DFT results

Q: What does r2SCAN give for Ga replacing Si at a full screw dislocation in Si (#227) (Burgers vector 1/2⟨110⟩, line along ⟨110⟩, core structure: glide set, reconstructed with a double period, one defect per 15.4 Å of line)?
A: The dNN(Ga) at the dislocation core, q = -1 is 2.36 Å, the Loewdin partial charge of the gallium atom at the dislocation core, for overall defect charge -1 is -0.23 e, the separation between the most favourable binding site and the centre of the dislocation core in charge state -1 is 1.0 Å and the ΔV/V (Voronoi) of its most favorable site in the clean core (q = -1) is 4.7 %.